Computed values

## MoAlB3 (Cmcm)
DFT (r2SCAN) results
enthalpy of formation: -0.2 eV/atom

## Cs2Mg4In2P3 (I4/mmm)
r²SCAN+rVV10 results
enthalpy of formation: -0.6 eV/atom

## Sb2S3 (#43)
DFT (r2SCAN) results
enthalpy of formation: -0.3 eV/atom
lab value: Sb2S3 (Pnma): formation enthalpy -35.7 kcal/mol (291 K)

## LiPdGa2 (Fm-3m)
DFT (r2SCAN) results
enthalpy of formation: -0.5 eV/atom